{"compound": "rhombohedral ordered InP0.25As0.75", "space_group": "R3m, rhombohedral", "system": "V_In^0 (site 4 of 4), 32-atom cell, from the pure elements", "method": "revTPSS", "remark": "doubtful: it includes the strain energy of another functional's geometry", "formation enthalpy [eV]": 3.04}